First-principles data

When an ordered monolayer of the silanetriol C4H12O3Si (O-H* + R-Si(OH)3 → O-Si(OH)2R* + H2O, R = butyl) on hydroxylated rutile SnO2(110), with 4.7 terminal OH and 4.7 bridging OH per nm² (areal density 3.11 nm⁻², 2-molecule supercell) is calculated with rev-vdW-DF2 (remark: this kind of calculation missed its lab check; sensitive to the slab's thickness; the silanes aren't cross-linked; includes a rearrangement of the surface), the monolayer thickness (from the uncoated surface's top atom to the molecules', not counting H) is 4.8 Å.